Crystal; Space group; System; Method; Remark; Result
CuAu-ordered Ga0.5Al0.5N; P-4m2, #115; at 12 GPa; DFT-PBEsol; -; direction-averaged hole mass mh (harmonic mean) 0.556 m_0
FrLiMgTeSe; C2221, #20; -; PET-MAD-S 1.6+D3(BJ) (machine-learned potential); -; E_form -1.36 eV/atom
Sr4Sb2O; I4mm, #107; +2% uniaxial strain parallel to [001]; SevenNet-0+D3(BJ) (machine-learned potential); doubtful; "strain energy 2.072 meV atom⁻¹; uniaxial normal stress (compression negative) 1.048 GPa"
ordered MoGe0.5Si1.5; P4/mmm, #123; -; PET-OMAD-S (machine-learned potential); -; "shear modulus (VRH average) 150.6 GPa; Hill Young's modulus EH 359.1 GPa; elastic stiffness constant C11 402.9 GPa; elastic stiffness constant C12 63.59 GPa; elastic stiffness constant C13 94.28 GPa; elastic stiffness constant C33 447.5 GPa"
LaYSiSe; R3m, #160; -; PET-MAD-S 1.6 (machine-learned potential); -; E_form -1.50 eV/atom
Zr3Te2Se; R32, #155; -; DFT-r2SCAN; -; E_form -1.17 eV/atom
Pb2CrO4; I4/mmm, #139; -; DFT-r2SCAN; without LO-TO splitting; highest-frequency Γ mode without LO–TO splitting 526 cm^-1
half-Heusler TiPtGe; F-43m, #216; -; PET-OMat-S (machine-learned potential); without LO-TO splitting; highest-frequency Γ mode without LO–TO splitting 235 cm^-1
K4CdN2; R-3m, #166; -; DFT-r2SCAN; -; me* 0.34 m_0
orthorhombic CaGeO3 perovskite; -; (100) biaxial strain, ε = -2.25%; DFT-r2SCAN; without LO-TO splitting; highest-frequency Γ mode without LO–TO splitting 828 cm^-1
BiTeF; P63mc, #186; +2% biaxial strain in (0001), no Poisson relaxation; PBE0-1/3+SOC; -; "computed minimum direct band gap 2.283 eV; strain energy 6.225 meV atom⁻¹; average of the two in-plane principal stresses (tension taken as positive) 1.661 GPa"
RbNbSe3; Cmc21, #36; (001) biaxial strain, ε = +1%; SevenNet-l3i5 (machine-learned potential); without LO-TO splitting; highest-frequency Γ mode without LO–TO splitting 297 cm^-1
ZrTi2Te6; P-31m, #162; -; r2SCAN+rVV10; without LO-TO splitting; highest-frequency Γ mode without LO–TO splitting 254 cm^-1
LuSeF; Cmcm; -; DFT (LDA); doubtful: it includes the strain energy of another functional's geometry; E_form -2.89 eV/atom
ordered MgS0.5Se0.5; P-4m2, #115; -; PBEsol on HSE06 bands + spin-orbit coupling; doubtful; "directionally averaged electron mobility at 300 K 238.8 cm²/(V s); μe in the basal plane at 300 K 236.2 cm²/(V s); electron mobility μe in the c direction at 300 K 244.0 cm²/(V s); hole mobility μh at 300 K (averaged over directions) 14.39 cm²/(V s); in-plane (ab) hole mobility at 300 K 16.99 cm²/(V s); hole mobility parallel to c at T = 300 K 9.198 cm²/(V s)"
MgCdPb4S2Se4; Cm; -; DFT-r2SCAN; -; "calculated density 6.661 g/cm³; avg. NN distance rNN 2.648 Å; unit-cell parameter a 6.212 Å; b 17.29 Å; unit cell dimension c 6.245 Å; interaxial angle β in the conventional cell 90.01 deg"
ScTiRe4; F-43m, #216; in the unit cell of ScTiMn4; DFT-r2SCAN; -; "avg. NN distance rNN 2.570 Å; mean distance between the rhenium site and the 6 closest atoms 2.431 Å"
Al; R-3m, #166; -; PET-OMAD-S (machine-learned potential); -; highest Γ-point phonon frequency of the simulation cell 419.3 cm^-1
RbCsSc2S4; P-6m2; -; WC; -; direction-averaged hole mass mh (harmonic mean) 0.588 m_0
CsZnCdBO3Cl2; R3, #146; -; r2SCAN+D3(BJ); -; "mean electronic dielectric constant ε∞ 2.438; directionally averaged long-wavelength refractive index 1.561; refractive index difference ne − no -0.005"
NbPd2; Immm, #71; at 4 GPa; DFT-HSE06; -; mean atomic volume 15.2 Å^3/atom
LaNi; Cmcm, #63; -; DFT-PBEsol; -; mean atomic volume 21.7 Å^3/atom
pyrite-type GeN2; -; -; PET-OMAD-S (machine-learned potential); -; mean atomic volume 8.6 Å^3/atom
ordered Cd0.8Hg0.2Se0.2Te0.8; I-4, #82; -; Stillinger-Weber (force field); -; incompressibility 45 GPa